Simulation summary

Formula, Case, Method, Remark, Result
4H-silicon carbide, "V_C-H_i pair, 4H polytype, charge 0, spin 1/2, on the quasi-cubic site of C, about Cs symmetry, nucleus: Si with 4 C at 1.88 to 1.90 Å, 3.14 Å from the atom with the most spin", HSE, -, spin-up minus spin-down electron count in the atom's Voronoi cell 0.006 electrons; s-orbital spin population in the atom's PAW sphere 0.002 electrons; atomic p spin population ρp (PAW sphere) 0.003 electrons
diamond cubic silicon, "Sn_Si-V_Si pair, charge 0, spin 1, about D3d symmetry, nucleus: Si with 4 Si at 2.36 to 2.39 Å, 3.92 Å from the atom with the most spin, mean of 6 alike", PBEsol on HSE06 geometries, the ground state is unsure, spin-up minus spin-down electron count in the atom's Voronoi cell 0.012 electrons
baddeleyite-type hafnia, "Zr_Hf, charge -1, spin 1/2, about C1 symmetry, nucleus: Hf with 7 O at 2.03 to 2.24 Å, 3.34 Å from the atom with the most spin", DD-PBE0 on HSE06 geometries, -, spin-up minus spin-down electron count in the atom's Voronoi cell 0.050 electrons
beta-silicon nitride, "Ti_Si, charge -2, spin 1, about Cs symmetry, nucleus: Si with 4 N at 1.65 to 1.77 Å, 2.82 Å from the atom with the most spin", DD-PBE0 on HSE06 geometries, -, spin-up minus spin-down electron count in the atom's Voronoi cell 0.023 electrons